DFT results

According to DFT-LDA, the (0001) surface plane of hcp Fe (space group P63/mmc) (5.7 Å film) (remark: doubtful) has a specific surface energy of 3.47 J m⁻². Experimentally, Fe (Im-3m) has a mean surface energy of 1.95 J/m² (in ultra high vacuum or helium).